KLi2F3 (I4/mmm), (100) surface, 3.8 Å film by r²SCAN+D3(BJ) -> valence band maximum below the vacuum level 7.55 eV